Computed values

transition-state theory on optB88-vdW//r²SCAN+rVV10 gives the reaction O-H* + Hf(NMe2)4 → O-Hf(NMe2)3* + HNMe2 (Hf(NMe2)4 = tetrakis(dimethylamido)hafnium) at a full inhibitor layer of octylphosphonic acid (bound by OctPO3H2 + OH* → PC8H17O3* + H* + H2O; 5.0 per nm²), less one molecule per cell, on amorphous HfO₂ surface with an OH density of 6.7 nm⁻² (at a gas pressure of 10 Pa, in a 1.19 nm² simulation cell) (remark: not checked against measurements; from a constrained structure, not a true saddle; one patch of a glass that a learned potential made; the reference layer relaxed to a lower form; with estimated vibrations) a log k (base 10, k in s⁻¹) for the surface reaction from the adsorbed state at 250 °C of -45.4.